{"formula": "La8Ni2Ru", "sg": "C2/m, No. 12", "xc": "DFT (r2SCAN)", "average QTAIM charge of La [e]": 0.58, "average QTAIM charge of Ni [e]": -1.42, "average QTAIM charge of Ru [e]": -1.81}
{"formula": "LaYCo2Ge2C", "sg": "Cm, No. 8", "xc": "DFT (r2SCAN)", "average QTAIM charge of La [e]": 1.50, "average QTAIM charge of Y [e]": 1.74, "average QTAIM charge of Co [e]": -0.11, "average QTAIM charge of Ge [e]": -0.84, "average QTAIM charge of C [e]": -1.33}